Computed values

formula; symmetry; functional; Mn–Ge nearest-neighbor distance [Å]; Mn–Sn nearest-neighbor distance [Å]; nearest-neighbour Sn–Sn distance [Å]; Y–Sn nearest-neighbor distance [Å]
YMn6Sn4Ge2; P6/mmm; r²SCAN; 2.58; 2.86; 2.86; 2.97